Simulation summary

The (010) surface of K2MoS4 in Pnma was studied in r2SCAN+rVV10, where its surface energy equals 0.2 J/m2.

The (01-11) facet of yttrium oxyselenide (Y2O2Se) in P-3m1 was studied in r²SCAN, where its surface energy equals 0.7 J/m2.

The (100) surface of LiTiO2 in I41/amd was studied in r²SCAN, where its surface energy equals 1.1 J/m2.

the Li2HfSe3 (001) surface in C2/m was studied in r2SCAN+rVV10 (remark: may be polar), where its surface energy equals 1.2 J/m2.

The (111) facet of lithium tetracyanoborate (LiBC4N4) in P-43m was studied in r²SCAN (remark: may be polar), where its surface energy equals 0.4 J/m2.

Within r²SCAN, the (100) surface of PaPd2Sn in Fm-3m is found to have a surface energy of 1.4 J/m2.

The (201) surface of Ni3O4 in Cmmm was studied in r2SCAN+U, where its surface energy equals 1.2 J/m2.

the ordered Mg0.25Zn0.75S (100) surface in P-43m was studied in r²SCAN, where its surface energy equals 0.8 J/m2.

the Hf5Co (110) surface in Cmcm (no spin) was studied in r²SCAN, where its surface energy equals 2.0 J/m2.

Within r²SCAN, the (105) surface of YCo2B2 in I4/mmm (no spin) is found to have a surface energy of 2.3 J/m2.

the tetragonal strontium stannate (100) surface was studied in r²SCAN, where its surface energy equals 1.4 J/m2.

the Zr5Sb4 (10-10) surface in P63/mcm was studied in r²SCAN, where its surface energy equals 1.0 J/m2.

the Th3TlC2 (10-10) surface in P63/mmc was studied in r²SCAN (remark: perhaps lowered by a distortion), where its surface energy equals 1.0 J/m2.

the ScMgIn (10-10) surface in P-62m was studied in r²SCAN, where its surface energy equals 1.1 J/m2.

the Fe3CoGa (510) surface in Cm was studied in r²SCAN, where its surface energy equals 2.1 J/m2.

Within r2SCAN+rVV10, the BaSrMgAs2 (011) surface in Cmc21 is found to have a surface energy of 0.8 J/m2.

Within r2SCAN+rVV10, the NaAcS2 (0001) surface in R-3m is found to have a surface energy of 0.5 J/m2.

Within r²SCAN, the TaNb2B6 (10-13) surface in P6/mmm is found to have a surface energy of 1.8 J/m2.

Within r²SCAN, the Mn5CuGa4 (105) surface in P4/mmm is found to have a surface energy of 1.2 J/m2.

Within r²SCAN, the YPd4Au3 (010) surface in Pmma is found to have a surface energy of 1.4 J/m2.

Within r²SCAN, the TaW3 (114) surface in Immm is found to have a surface energy of 3.7 J/m2.

Within r²SCAN, the Ti2Sn3O10 (010) surface in Cmm2 is found to have a surface energy of 0.9 J/m2.

Within r²SCAN, the PrRhIn (10-11) surface in P-62m is found to have a surface energy of 1.2 J/m2.

the Sc2Fe3Al (10-11) surface in P63/mmc was studied in r²SCAN, where its surface energy equals 2.0 J/m2.

Within r2SCAN+rVV10, the Sr2GeN2 (100) surface in Cmce is found to have a surface energy of 0.6 J/m2.

The (012) surface of Mn2Al13 in P-1 was studied in r²SCAN, where its surface energy equals 1.1 J/m2.

Within r2SCAN+U, the (010) surface of LiNi3AlO5 in Cm is found to have a surface energy of 2.1 J/m2.

Within r2SCAN+rVV10, the Al11O15N (001) surface in P1 is found to have a surface energy of 1.8 J/m2.

the Nb4FeP (001) surface in P4/mcc was studied in r²SCAN, where its surface energy equals 2.3 J/m2.

Within r²SCAN, the TiSn9O20 (10-1) surface in C2/m is found to have a surface energy of 1.2 J/m2.

the TaMoCo6 (10-10) surface in P-6m2 was studied in r²SCAN, where its surface energy equals 2.6 J/m2.

The (30-1) surface of Mg2Si2As3P in C2 was studied in r²SCAN, where its surface energy equals 0.8 J/m2.